compound  space group  system  method  remark  result
α-cristobalite SiO2(101) surface with 4.9 single silanol groups per nm²  -  band of the symmetric C-H stretch of CH3 bonded to O (3 modes per cell) at the reacting site after the step O-H* + Si(nPr)(OMe)3 → O-Si(OMe)3* + C3H8, 1.6 nm² cell  r2SCAN+rVV10  such values missed their lab check in r2SCAN+rVV10; the product may have lower forms  harmonic wavenumber (intensity-weighted mean) 3015 cm-1; anharmonic wavenumber (Morse estimate) 2886 cm-1; harmonic wavenumber with D in place of H 2160 cm-1
amorphous Si2N2O with 1.7 NH2, 3.4 OH and 3.4 NH per nm²  -  adsorbed atomic O, coverage 0.85 per nm²  r2SCAN on r2SCAN+rVV10 geometries  one small patch, and a learned potential made the glass; the surface is metastable, as it has a lower form; a bond of the surface opens  shift of the vacuum level by the adsorbate (relative to the adsorbate-free surface) 0.09 eV
amorphous InGaZnO4 surface model (OH coverage = 6.9 nm⁻²)  -  band of the bend of OH bonded to Ga and In (the lower in wavenumber of 2 such; one mode per cell) at the reacting site before the step O-H* + O-SiH3* → (O)2SiH2* + H2 (earlier: SiH3(NiPr2) binds at O-H and loses NiPr2 as HNiPr2), 1.2 nm² cell  r2SCAN+rVV10  not checked against measurements; one small patch, and a learned potential made the glass; less sure, as it couples to atoms that were held  infrared intensity (per cell, field normal to the surface) 9.4 km/mol
tetragonal SrTiO3  I4/mcm  Co on Ti's site, charge -1, spin 2, about C1 symmetry, nucleus: Ti with 6 O at 1.88 to 2.05 Å, 3.89 Å from the atom with the most spin  DD-PBE0 on HSE06 geometries  hardly checked against measurements for such a metal; the ground state is unsure; some of the distortion may be the host's own  isotropic ⁴⁷Ti hyperfine coupling a -0.92 MHz; axial ⁴⁷Ti hyperfine coupling b (A∥ = a + 2b) -0.36 MHz
hydroxylated monoclinic HfO2(-111), with 2.3 terminal OH and 2.3 bridging OH per nm²  -  band of the rock of CH3 bonded to S (2 modes per cell) at the reacting site after the step OH* + MeSO3H → O3SMe* + H2O, 1.3 nm² cell  PBEsol  such values missed their lab check in r2SCAN+rVV10; the product may have lower forms  harmonic wavenumber (intensity-weighted mean) 933 cm-1
the gas-phase protolysis Sn(CH3)4 + HBr → Sn(CH3)3Br + CH4  -  -  r2SCAN-D4//ωB97X-D3(BJ)  the same calculation in ωB97M-V missed its lab check on activation energies  activation enthalpy at 298 K (from separated reactants, singlet path) 53.9 kJ/mol
gaseous c-C4H6F2  -  name: 1,1-difluorocyclobutane  binary-encounter-Bethe (BEB) theory on G0W0 levels//ωB97X-D3(BJ)  not checked against measurements  electron-impact ionization rate coefficient (Maxwellian electrons, kT = 2 eV) 9.4e-17 m³/s; electron-impact ionization rate coefficient (Maxwellian electrons, kT = 3 eV) 1.1e-15 m³/s; electron-impact ionization rate coefficient (Maxwellian electrons, kT = 5 eV) 9.6e-15 m³/s; electron-impact ionization rate coefficient (Maxwellian electrons, kT = 10 eV) 6.3e-14 m³/s
W on Hf's site near the interface of amorphous HfO2 on amorphous SiO2  -  0.3 Å into the amorphous HfO2 from interface 2, at a site bonded to 7 O  HSE06  one site in one model; includes a wider rearrangement of the stack; not converged with the cell's size; this method missed its lab check  transition level above valence band of amorphous SiO2 (-2/-3) 4.83 eV; transition level below conduction band of amorphous SiO2 (-2/-3) 2.65 eV
bond scission in SiHCl3* yielding SiHCl2* + Cl* on Si-terminated Mo3Si(110) after adsorption of an additional 8.9 Si atoms nm⁻²  -  1.35 nm² cell  r2SCAN+rVV10//rev-vdW-DF2  not checked against measurements  reaction energy (each species adsorbed separately) -1.04 eV
(2×2) phase of fcc-site O on Ir(111) at 1/4 ML coverage  -  C atom (bonded to O and Co; one of 4 alike) of intact adsorbed dicobalt hexacarbonyl tert-butylacetylene, coverage 0.98 per nm²  RPBE ΔSCF on r2SCAN+rVV10 geometries  not checked against measurements; at best metastable, as a reacted form is lower; a charge-transfer final state, so the main line may lie higher  core-level C 1s binding-energy shift (relative to C bonded to O and Co in gaseous CCTBA, a mean over 6 such atoms, after adding the adsorbate-free surface's work function) -1.18 eV
wurtzite GaN  P63mc  Rh on Ga's site, charge -1, spin 3/2, about C3v symmetry, nucleus: N with 3 Ga at 1.90 Å and 1 Rh at 2.13 Å, 2.13 Å from the atom with the most spin, mean of 4 alike  HSE06  -  principal ¹⁴N hyperfine value (smallest in size) 6.21 MHz; principal ¹⁴N hyperfine value (middle in size) 6.42 MHz; principal ¹⁴N hyperfine value (largest in size) 11.5 MHz; core-polarization part of the isotropic ¹⁴N hyperfine coupling -2.34 MHz
antiparallel bilayer of H-WTe2 in AbA BaB stacking  -  sites lettered from the bottom, anions in capitals  LDA  not checked against measurements  interlayer spacing between the facing atomic planes 3.287 Å; interlayer shear mode of rigid layers 18.7 cm-1; interlayer breathing mode of rigid layers 25.4 cm-1
cubic magnesium zinc selenide (MgZn3Se4)  P-43m, #215  erbium substituting for zinc (ErZn), an ordered alloy, in the growth that favours it most, with chemical potentials relative to the elements of -2.82 eV for Er and 0 eV for Zn  r2SCAN with HSE06 band edges  the guest's 4f shell is frozen; not checked against measurements  formation energy with Fermi level at valence band top (charge +1) -0.53 eV; formation energy with Fermi level at valence band top (charge -1) 5.20 eV; formation energy with Fermi level in mid gap 0.79 eV
a-In–Ga–Zn–O with cation ratio In:Ga:Zn = 3:1:1  -  Zn atom (bonded to 4 O; 2.24 Å from the defect) at an O vacancy holding one H (charge -1; as H on metal; the missing O was bonded to 2 In and 2 Zn; nearest metals Zn at 1.7 Å, In at 1.9 Å, Zn at 2.2 Å, In at 2.4 Å and Zn at 3.3 Å)  LAK on r2SCAN geometries  such values missed their lab check; a learned potential made the glass; it may ionize in a larger cell; metals trap two of the electrons, and in HSE06 such forms are almost never as stable as charge +1  quadrupole coupling C_Q of ⁶⁷Zn 28.2 MHz
otherwise clean GaP(110)  -  reaction H2(g) + Cl* → H* + HCl(g) (exchange with a surface group; the molecule's H atom bonds to the surface group's Cl atom, and the rest of the molecule stays on the surface) at a surface Ga atom, a neighbouring P bears H, 1.25 nm² cell  r2SCAN+rVV10  its k-points omit Γ, so the gap may be too wide  highest occupied level of the slab (before the step, relative to vacuum) -6.01 eV; lowest unoccupied level of the slab (before the step, relative to vacuum) -4.10 eV; highest occupied level of the slab (after the step, with any gaseous product gone, relative to vacuum) -5.72 eV; lowest unoccupied level of the slab (after the step, with any gaseous product gone, relative to vacuum) -3.79 eV
a-In–Ga–Zn–O with cation ratio In:Ga:Zn = 2:1:1  -  O atom (neighbours Ga at 1.79 Å (which has 4 O), Ga at 1.89 Å (5 O), In at 2.13 Å (6 O); 3.44 Å from the defect) at an O vacancy holding two H (charge 0; as two H on metals; the missing O was bonded to 1 In, 2 Ga and 1 Zn; nearest metals Ga at 1.7 Å, Zn at 1.8 Å, In at 2.2 Å, Ga at 3.1 Å and In at 3.7 Å)  HSE06 on r2SCAN geometries  such values missed their lab check; a learned potential made the glass  quadrupole coupling C_Q of ¹⁷O 4.70 MHz; field-gradient asymmetry η 0.38